[SevenNet-l3i5 (machine-learned potential)] Hf3CN2 (Immm): VRH shear modulus G = 134.2 GPa, polycrystalline Young's modulus (Hill) = 339.6 GPa, Poisson's ratio (Voigt–Reuss–Hill average) = 0.265, polycrystalline longitudinal sound velocity = 5.614 km/s, transverse acoustic velocity v_T in polycrystalline form = 3.176 km/s, Debye temperature from elastic constants = 459.8 K
[DFT (PBE)] PdPtSi2 (Pmn21, no. 31) (remark: doubtful: it includes the strain energy of another functional's geometry): ΔE_f = -0.59 eV/atom
[r2SCAN meta-GGA] Mo3Co2Si3 (Cmcm): DOS near E_F (about ±0.4 eV) = 0.696 states/eV per atom
[WC] Sn2Sb2Se5 (Cm, no. 8), (010) slab, 8.9 Å film: E_vac − E_F = 4.74 eV
[DFT (PBEsol)] Al2CoRu (P4/mmm, no. 123), (110) slab, 4.1 Å film: average nearest-neighbor distance = 2.432 angstrom, film thickness measured between the outermost atomic centers = 2.202 angstrom, closest atom–atom distance = 2.403 angstrom
[PBEsol+D3] tetragonal gamma-lithium aluminum oxide, (001) slab, 7.8 Å film (remark: doubtful: it includes the strain energy of another functional's geometry): E_surf = 2.13 J m⁻²
[r2SCAN meta-GGA] ZnCdMgO3 (P3m1, no. 156), neutral Cd vacancy defect (VCd) (site 1 of 2), 36-atom cell: average outward movement of the atoms coordinating the defect site = 0.057 angstrom, displacement d_max of the most displaced host atom = 0.102 angstrom
[PBE+rVV10L] NbTaO5 (Pmn21, no. 31), (100) slab, 5.8 Å film: ionisation energy = 6.20 eV